| crystal | symmetry | theory | electron-polaron mass m_pol [mₑ] | m* (hole polaron) [mₑ] |
|---|---|---|---|---|
| triclinic As1 O4 Ta1 | P-1 | DFT-r2SCAN | 3.6 | 6.6 |
| monoclinic vanadium(V) oxide | C2/m | r2SCAN+rVV10 and r2SCAN | 5.3 | 7.1 |
| triclinic O5 S1 Sb1 | P-1 | DFT-r2SCAN | 1.5 | 4.9 |